First-principles data

formula	system	method	mean qB(Ga) [e]	mean qB(Zr) [e]	mean qB(O) [e]
antipolar orthorhombic (Pbca) ZrO2 with Ga on 6.25% of the cation sites and compensating vacancies on 1.56% of the O sites	clamped to the polar phase's (111) plane at 0% biaxial strain, in its own lowest orientation, one quasi-random Zr30Ga2O63 cell	r²SCAN+rVV10	2.00	2.69	-1.34